hybrid DFT (HSE06) run on Co4FeIr(110) (Pmmm), t_film = 8.2 Å (remark: not the ground state; doubtful) finished: workfunction = 4.8 eV